{"formula": "calcite-type titanium borate", "xc": "TPSS", "density of states within about 0.2 eV of the Fermi energy [states/eV per atom]": 0.609, "spin polarization near the Fermi level [%]": 100, "maximum local spin moment [μB]": 0.931}